Computed values

According to PET-OMAD-S (machine-learned potential), Al3PAs2 (#156) has an elastic constant C44 of 32.78 GPa, a VRH Poisson's ratio of 0.279, an empirically estimated Vickers hardness of 5.653 GPa, a polycrystalline longitudinal sound velocity of 6.095 km s⁻¹, a polycrystalline shear wave velocity of 3.375 km s⁻¹ and an elastic Debye temperature θD of 399.3 K.
At the rigid-ion Morse (force field) level, Co3MgO4 (#156) (remark: not the ground state) shows an elastic constant C44 of 39.95 GPa.
According to PET-OMat-S (machine-learned potential), B4P2AsSb (R3m) has an elastic constant C44 of 103.9 GPa, a VRH Poisson's ratio of 0.165, an empirically estimated Vickers hardness of 16.90 GPa, a polycrystalline longitudinal sound velocity of 7.864 km s⁻¹, a polycrystalline shear wave velocity of 4.984 km s⁻¹ and an elastic Debye temperature θD of 678.6 K.
According to PET-OMAD-S+D3(BJ) (machine-learned potential), Si5C4Ge (I-4) has an elastic constant C44 of 145.9 GPa, a VRH Poisson's ratio of 0.262, an empirically estimated Vickers hardness of 15.52 GPa, a polycrystalline longitudinal sound velocity of 9.296 km s⁻¹, a polycrystalline shear wave velocity of 5.278 km s⁻¹ and an elastic Debye temperature θD of 768.5 K.
At the MACE-MPA-0 (machine-learned potential) level, MgSnN2 (R3m) shows an elastic constant C44 of 46.55 GPa.
According to PET-MAD-S 1.6 (machine-learned potential), ordered Al0.5In0.5N (#123) has an elastic constant C44 of 197.6 GPa, a VRH Poisson's ratio of 0.233, a polycrystalline longitudinal sound velocity of 7.925 km s⁻¹, a polycrystalline shear wave velocity of 4.674 km s⁻¹ and an elastic Debye temperature θD of 701.3 K.
At the GGA-PBE level, Hg4SSe2Te (P3m1) shows an elastic constant C44 of 11.20 GPa, a VRH Poisson's ratio of 0.356, a polycrystalline longitudinal sound velocity of 2.797 km s⁻¹, a polycrystalline shear wave velocity of 1.324 km s⁻¹ and an elastic Debye temperature θD of 140.6 K.
At the PET-OMAD-S (machine-learned potential) level, ordered Si0.5Ge0.3Sn0.2 (#160) shows an elastic constant C44 of 27.66 GPa, a VRH Poisson's ratio of 0.307, an empirically estimated Vickers hardness of 4.486 GPa, a polycrystalline longitudinal sound velocity of 5.000 km s⁻¹, a polycrystalline shear wave velocity of 2.640 km s⁻¹ and an elastic Debye temperature θD of 308.1 K.
At the PET-OMat-S (machine-learned potential) level, Cu3AgCo (#107) shows an elastic constant C44 of 66.28 GPa, a VRH Poisson's ratio of 0.351, a polycrystalline longitudinal sound velocity of 4.590 km s⁻¹, a polycrystalline shear wave velocity of 2.200 km s⁻¹ and an elastic Debye temperature θD of 314.3 K.
According to PET-OMAD-S (machine-learned potential), GePb2C2 (#160) has an elastic constant C44 of 5.15 GPa and a VRH Poisson's ratio of 0.347.
According to EAM (force field), CuCo2Ti (#156) has an elastic constant C44 of 39.73 GPa, a VRH Poisson's ratio of 0.348, a polycrystalline longitudinal sound velocity of 4.856 km s⁻¹, a polycrystalline shear wave velocity of 2.344 km s⁻¹ and an elastic Debye temperature θD of 333.2 K.
According to PET-OMat-S (machine-learned potential), InAuFeZr (#99) has an elastic constant C44 of 31.31 GPa, a VRH Poisson's ratio of 0.349, a polycrystalline longitudinal sound velocity of 3.715 km s⁻¹, a polycrystalline shear wave velocity of 1.789 km s⁻¹ and an elastic Debye temperature θD of 225.8 K.